gamma-ZrH (P42/mmc)
functional: RPBE//rev-vdW-DF2
remark: not checked against measurements
energy of formation: -0.37 eV/atom